At the r2SCAN and r2SCAN+rVV10 level, ZnGe2F6 (C2/c) shows a largest ωLO among the polar modes of 630 1/cm.

According to r2SCAN and r2SCAN+rVV10, HgCdS2 (Pmn21) has a largest ωLO among the polar modes of 297 1/cm.